Mn$_{3}$TiO$_{6}$ [P1] / r²SCAN+U / bulk/shear modulus ratio 2.17 / longitudinal sound velocity 6.87 km s⁻¹ / transverse sound velocity 3.67 km s⁻¹ / mean sound speed 4.10 km s⁻¹ / Debye temperature (Θ$_{D}$) 550 K / glass limit of κ$_{lat}$ 1.6 W/m-K
beta-Na$_{3}$AlH$_{6}$ [Fm-3m] / r2SCAN / bulk/shear modulus ratio 2.00 / longitudinal sound velocity 6.01 km s⁻¹ / transverse sound velocity 3.29 km s⁻¹ / mean sound speed 3.67 km s⁻¹ / Debye temperature (Θ$_{D}$) 486 K / glass limit of κ$_{lat}$ 1.4 W/m-K
YSn [Cmcm] / r2SCAN (remark: metallic, and in good metals electrons carry most of the heat) / bulk/shear modulus ratio 1.86 / longitudinal sound velocity 4.37 km s⁻¹ / transverse sound velocity 2.45 km s⁻¹ / mean sound speed 2.72 km s⁻¹ / Debye temperature (Θ$_{D}$) 268 K / glass limit of κ$_{lat}$ 0.57 W/m-K
FeRhIr$_{4}$ [Pmmm] / r2SCAN (remark: metallic, and in good metals electrons carry most of the heat) / bulk/shear modulus ratio 1.85 / longitudinal sound velocity 5.40 km s⁻¹ / transverse sound velocity 3.03 km s⁻¹ / mean sound speed 3.37 km s⁻¹ / Debye temperature (Θ$_{D}$) 418 K / glass limit of κ$_{lat}$ 1.1 W/m-K